Computed values

With transition-state theory on rev-vdW-DF2//r2SCAN+rVV10, we obtain for the etch step (*O)3SiF + HF(g) + NH3(g) → (*O)2SiF2 + *OH + NH3(g) (HF breaking the Si-O back bond, with NH3 as the proton's relay) on amorphous SiO2 with 4.1 OH per nm² (at a site where one Si atom starts bonded to F at 1.59, O at 1.60, O at 1.63, O at 1.63 Å, 1.45 nm² cell) (remark: r2SCAN+rVV10 missed its lab check on barriers; one patch of a glass that a learned potential made; one site of one small amorphous model; the products lie above the transition state; the reference surface relaxed to a lower form; the surface is metastable, as it has a lower form) a log10 of the rate constant of crossing the barrier in s⁻¹ (from the adsorbed state, 25 °C) of 3.4, a log10 of the rate constant of crossing the barrier in s⁻¹ (from the adsorbed state, 250 °C) of 7.6 and a log10 of the rate constant of crossing the barrier in s⁻¹ (from the adsorbed state, 600 °C) of 9.9.